First-principles data

Tl₂Cu₂STe (No. 38) | HSE06 hybrid DFT | calculated band gap 0.90 eV
Mo₄SiC₂P (No. 187) | PBEsol+DMFT | calculated band gap 0.00 eV
Zr3NiGe2Si2 (Pmm2) | PBEsol+DMFT | calculated band gap 0.00 eV
In4Ga2N3As3 (P3m1), +2.25% biaxial strain in the (0001) plane | HSE06 hybrid DFT | calculated band gap 0.00 eV
rhombohedral As, at 1 GPa | HSE06+D3(BJ) | calculated band gap 0.00 eV; vs measured: As (amorphous) at ambient pressure: band gap 1.18 eV (300 K)
InSbF₆ (No. 12), -3% uniaxial strain along [100] | B3LYP | calculated band gap 4.57 eV
Ta4Al23 (P63/mmc) | DFT (PBEsol) | calculated band gap 0.00 eV
MnFe4Al3 (P4/mmm), +2% uniaxial strain along [001], other dimensions held | HSE06 hybrid DFT | calculated band gap 0.00 eV
ordered Mg₀.₂Zn₀.₈O (No. 71), +2% biaxial strain in the (001) plane, other dimensions held | DFT (PBEsol) | calculated band gap 1.06 eV; vs measured: Mg0.2Zn0.8O (alloy, wurtzite, P63mc): optical gap 3.75 eV (film, 300 K, nominal composition, Mg fraction 0.1725 by EDX, Tauc plot of absorption)
MoZn (I4/mmm), -2% biaxial strain in the (100) plane | HSE06 hybrid DFT | calculated band gap 0.00 eV
YZr8 (P6/mmm), on the lattice of ScZr8 | v2-sregTM | calculated band gap 0.00 eV
Cs₂TlPO₄ (No. 44) | RS-DDH | calculated band gap 5.95 eV